Computed values

At the r²SCAN on HSE06 geometries level, the zinc–vacancy pair (VSi–ZnSi) in Si (charge -2, spin 1, about C3v symmetry, nucleus: Si with 3 Si at 2.37 Å, with the most spin, mean of 3 alike) (remark: the isotropic part lacks core polarization) shows an isotropic ²⁹Si hyperfine coupling a of -241 MHz and an axial ²⁹Si hyperfine coupling b (A∥ = a + 2b) of -16.9 MHz.